DFT results

MoZr2Ge2Si4 (C222)
functional: mBEEF
density of electronic states g(E) within roughly 0.2 eV on either side of the Fermi level: 0.265 states/eV per atom

PdAl2 (Fm-3m), -1% biaxial strain in the (110) plane
functional: optB88-vdW
density of electronic states g(E) within roughly 0.2 eV on either side of the Fermi level: 0.386 states/eV per atom
Fermi velocity averaged over the Fermi surface: 10.50 10⁵ m/s

Cu5Hg (Amm2)
functional: BEEF-vdW
density of electronic states g(E) within roughly 0.2 eV on either side of the Fermi level: 0.286 states/eV per atom
ΔE relative to P-62m: 26.63 meV/atom

diiron silicide (P-3m1), +1.6% axial strain along [0001] at fixed cross-section
functional: OFR2
density of electronic states g(E) within roughly 0.2 eV on either side of the Fermi level: 0.487 states/eV per atom
spin polarization P close to the Fermi level: 70.68 %
largest on-site spin moment: 2.592 μ_B

Si2C3 (Imm2), under 1 GPa pressure
functional: r²SCAN-L
density of electronic states g(E) within roughly 0.2 eV on either side of the Fermi level: 0.131 states/eV per atom

SnInAu (P4mm), under 4 GPa pressure
functional: LDA
density of electronic states g(E) within roughly 0.2 eV on either side of the Fermi level: 0.406 states/eV per atom

AlW4GeC2 (P-6m2)
functional: mBEEF
density of electronic states g(E) within roughly 0.2 eV on either side of the Fermi level: 0.537 states/eV per atom

AuRhMg4 (Cmmm)
functional: WC
density of electronic states g(E) within roughly 0.2 eV on either side of the Fermi level: 0.403 states/eV per atom

InAu (Pnma)
functional: r2SCAN
density of electronic states g(E) within roughly 0.2 eV on either side of the Fermi level: 0.267 states/eV per atom

V6MoFe (P4/mmm)
functional: vdW-DF-C09
density of electronic states g(E) within roughly 0.2 eV on either side of the Fermi level: 0.996 states/eV per atom

MgScAl6 (P4/mmm), -1% biaxial strain in the (001) plane
functional: PBEsol
density of electronic states g(E) within roughly 0.2 eV on either side of the Fermi level: 0.385 states/eV per atom
E_strain: 1.799 meV/atom
average in-plane stress (tensile positive): -1.798 GPa

Ru4LaCaGe4 (P4/mmm), in the CaLaCo4Ge4 lattice
functional: TASK
density of electronic states g(E) within roughly 0.2 eV on either side of the Fermi level: 0.583 states/eV per atom

PbAlNi (F-43m)
functional: PBEsol
density of electronic states g(E) within roughly 0.2 eV on either side of the Fermi level: 0.360 states/eV per atom
Fermi velocity averaged over the Fermi surface: 9.059 10⁵ m/s
Voigt–Reuss–Hill shear modulus: 37.08 GPa
polycrystalline Young's modulus (Hill): 97.99 GPa
elastic constant C11: 149.6 GPa
elastic constant C12: 62.20 GPa

Cr2NbZrGe2 (P4mm)
functional: LDA
density of electronic states g(E) within roughly 0.2 eV on either side of the Fermi level: 1.221 states/eV per atom
spin polarization P close to the Fermi level: 23.01 %
largest on-site spin moment: 0.279 μ_B

famatinite-type Cu3AsSe4, under +3.6% shear between [100] and [001]
functional: AM05
density of electronic states g(E) within roughly 0.2 eV on either side of the Fermi level: 0.407 states/eV per atom
E_strain: 2.628 meV/atom
stress in shear: 1.025 GPa

Co3CeB2 (P6/mmm), +3% biaxial strain parallel to (0001)
functional: PBEsol+SOC
density of electronic states g(E) within roughly 0.2 eV on either side of the Fermi level: 0.806 states/eV per atom

vanadium(IV) telluride (P63mc), under 1 GPa pressure
functional: rev-vdW-DF2+SOC
density of electronic states g(E) within roughly 0.2 eV on either side of the Fermi level: 0.686 states/eV per atom
largest orbital moment magnitude on any atom: 0.013 μ_B

BiInAu2 (P4/mmm), -1.5% uniaxial deformation along [100]
functional: PBEsol
density of electronic states g(E) within roughly 0.2 eV on either side of the Fermi level: 0.428 states/eV per atom
Fermi velocity averaged over the Fermi surface: 9.997 10⁵ m/s
E_strain: 0.257 meV/atom
uniaxial stress (tension positive): 0.070 GPa

L12 uranium trialuminide, +1.5% uniaxial deformation along [001]
functional: TM
remark: not the ground state
density of electronic states g(E) within roughly 0.2 eV on either side of the Fermi level: 0.986 states/eV per atom
spin polarization P close to the Fermi level: 53.37 %
largest on-site spin moment: 2.076 μ_B
E_strain: 1.500 meV/atom
uniaxial stress (tension positive): 1.859 GPa

niobium(II) oxide (Pm-3m)
functional: MN12-SX
density of electronic states g(E) within roughly 0.2 eV on either side of the Fermi level: 0.243 states/eV per atom

Ga2Au2Ce (I4/mmm)
functional: LDA
remark: doubtful
density of electronic states g(E) within roughly 0.2 eV on either side of the Fermi level: 2.108 states/eV per atom
largest on-site spin moment: 0.607 μ_B

InPt3 (I4/mmm)
functional: PBEsol
density of electronic states g(E) within roughly 0.2 eV on either side of the Fermi level: 0.886 states/eV per atom
Fermi velocity averaged over the Fermi surface: 3.374 10⁵ m/s
Voigt–Reuss–Hill shear modulus: 56.14 GPa
polycrystalline Young's modulus (Hill): 155.4 GPa
elastic constant C11: 276.6 GPa
elastic constant C12: 183.4 GPa

GaBiAs2 (R3m)
functional: r²SCAN+rVV10
density of electronic states g(E) within roughly 0.2 eV on either side of the Fermi level: 0.165 states/eV per atom
Fermi velocity averaged over the Fermi surface: 4.447 10⁵ m/s

Ge2SiC2 (C2/m)
functional: r2SCAN
density of electronic states g(E) within roughly 0.2 eV on either side of the Fermi level: 0.226 states/eV per atom

CrZr6As2 (P-62m), under 10 GPa pressure
functional: LDA
density of electronic states g(E) within roughly 0.2 eV on either side of the Fermi level: 0.781 states/eV per atom

C54 titanium disilicide (Fddd), under +0.75% shear between [100] and [001]
functional: BLYP
density of electronic states g(E) within roughly 0.2 eV on either side of the Fermi level: 0.394 states/eV per atom
E_strain: 0.247 meV/atom
stress in shear: 0.686 GPa

ordered Sn0.5Ge0.5 (C2/m), -0.8% biaxial strain parallel to (001)
functional: r2SCAN
density of electronic states g(E) within roughly 0.2 eV on either side of the Fermi level: 0.013 states/eV per atom
E_strain: 1.422 meV/atom
average in-plane stress (tensile positive): -0.891 GPa

Al3RhNi2 (P3m1)
functional: HSE06
density of electronic states g(E) within roughly 0.2 eV on either side of the Fermi level: 0.342 states/eV per atom

Hf5RhRu4 (P4/mmm)
functional: PBEsol
density of electronic states g(E) within roughly 0.2 eV on either side of the Fermi level: 0.376 states/eV per atom

CrTi6Sb2 (Amm2)
functional: OFR2
density of electronic states g(E) within roughly 0.2 eV on either side of the Fermi level: 1.064 states/eV per atom

BiIn5Ag2Ni2 (P3m1), under 0.5 GPa pressure
functional: r2SCAN
density of electronic states g(E) within roughly 0.2 eV on either side of the Fermi level: 0.454 states/eV per atom

ReUB3 (P63/mmc), +2.4% axial strain along [11-20] at fixed cross-section
functional: PBEsol
density of electronic states g(E) within roughly 0.2 eV on either side of the Fermi level: 0.745 states/eV per atom
E_strain: 11.36 meV/atom
uniaxial stress (tension positive): 13.03 GPa